Computed values

MnAu4Zn5 (space group #123) by r²SCAN -> N(EF) including spin-orbit coupling 0.24 per eV per atom
Ba2GaTiS5 (space group #36) by HSE -> theoretical bandgap energy 2.04 eV